DFT results

bare α-quartz SiO2(0001), closed by siloxane bridges, etch step (*O)3SiF + HCl(g) → (*O)2SiClF + *OH (HCl breaking the Si-O back bond; once the site has reacted with 1 HF), 1.44 nm² cell / r²SCAN+rVV10 (remark: one edge is a state of the slab's back) / pre-reaction highest occupied energy level of the slab with respect to vacuum: -8.63 eV / slab conduction band minimum (CBM) including surface states, relative to vacuum, before reaction: -2.39 eV